First-principles data

NbW$_{3}$S$_{7}$Se (P3m1, #156), +1.6% [11$\bar{2}$0] uniaxial strain, lateral dimensions fixed
functional: rev-vdW-DF2
density of states within about 0.4 eV of the Fermi level: 0.209 states/eV per atom
energy relative to the unstrained cell: 2.883 meV/atom
uniaxial stress, positive in tension: 3.306 GPa

ordered Sn$_{0.25}$Ge$_{0.75}$ (P$\bar{4}$m2, #115), Pmm2 configuration
functional: DFT (PBE)
density of states within about 0.4 eV of the Fermi level: 0.086 states/eV per atom
energy relative to the P-4m2 order: 0.001 meV/atom

Fe3CoPt3Ni5 (Pmm2), -1.5% biaxial strain in the (001) plane
functional: DFT (PBE)
density of states within about 0.4 eV of the Fermi level: 0.878 states/eV per atom
spin polarisation near the Fermi level: -52.32 %
largest spin moment on one atom: 2.983 μB
energy relative to the unstrained cell: 5.126 meV/atom
mean in-plane stress, positive in tension: -4.353 GPa

hafnium vanadium carbide (HfV$_{4}$C$_{3}$) (P6$_{3}$/mmc, #194), under uniaxial strain of +2% in the [0001] direction
functional: r2SCAN meta-GGA
density of states within about 0.4 eV of the Fermi level: 0.670 states/eV per atom
energy relative to the unstrained cell: 4.584 meV/atom
uniaxial stress, positive in tension: 6.592 GPa

NbSeTe (P6$_{3}$mc, #186)
functional: rVV10
remark: doubtful
density of states within about 0.4 eV of the Fermi level: 0.770 states/eV per atom

ordered PdNiGe$_{0.75}$Si$_{1.25}$ (Pm, #6), at the lattice parameters of Co$_{4}$Ni$_{4}$Ge$_{3}$Si$_{5}$
functional: DFT (PBE)
density of states within about 0.4 eV of the Fermi level: 0.265 states/eV per atom

rubidium osmium oxide (RbOs$_{2}$O$_{6}$) (Fd$\bar{3}$m, #227), +3% equibiaxial strain in (001)
functional: DFT (PBEsol)
density of states within about 0.4 eV of the Fermi level: 0.621 states/eV per atom
energy relative to the unstrained cell: 18.79 meV/atom
mean in-plane stress, positive in tension: 6.784 GPa

TiTaWVC2 (Pm)
functional: DFT (PBE)
density of states within about 0.4 eV of the Fermi level: 0.477 states/eV per atom

Mo$_{4}$Cr$_{4}$CN$_{7}$ (P3m1, #156), -1% equibiaxial strain in (0001)
functional: r2SCAN meta-GGA
remark: doubtful
density of states within about 0.4 eV of the Fermi level: 0.537 states/eV per atom

titanium vanadium silicide (Ti$_{3}$VSi$_{8}$) (Amm2, #38), -2.4% biaxial strain parallel to (001), zero out-of-plane strain
functional: DFT-LDA
density of states within about 0.4 eV of the Fermi level: 0.343 states/eV per atom
energy relative to the unstrained cell: 22.82 meV/atom
mean in-plane stress, positive in tension: -12.03 GPa

PdSbI (Pca2$_{1}$, #29), -1.5% equibiaxial strain in (001)
functional: rev-vdW-DF2
density of states within about 0.4 eV of the Fermi level: 0.548 states/eV per atom
energy relative to the unstrained cell: 2.377 meV/atom
mean in-plane stress, positive in tension: -1.086 GPa

Pt$_{4}$Ni$_{2}$CuAgAl$_{8}$ (Imm2, #44)
functional: DFT (PBE)
density of states within about 0.4 eV of the Fermi level: 0.294 states/eV per atom

Au4Al5Ga3 (P-43m)
functional: DFT (PBEsol)
density of states within about 0.4 eV of the Fermi level: 0.320 states/eV per atom

tin rhenium sulfide (SnReS$_{4}$) (Imma, #74)
functional: DFT (PBE)
density of states within about 0.4 eV of the Fermi level: 0.577 states/eV per atom
spin polarisation near the Fermi level: 1.90 %
largest spin moment on one atom: 0.189 μB

Ti-V-Ni-Al compound Ti$_{3}$VNi$_{2}$Al$_{6}$ (P2/m, #10)
functional: DFT (PBEsol)
density of states within about 0.4 eV of the Fermi level: 0.667 states/eV per atom

cobalt nickel germanide (CoNi$_{3}$Ge$_{8}$) (P4/mmm, #123), at the lattice parameters of CoNi$_{3}$Si$_{8}$
functional: DFT-LDA
density of states within about 0.4 eV of the Fermi level: 0.276 states/eV per atom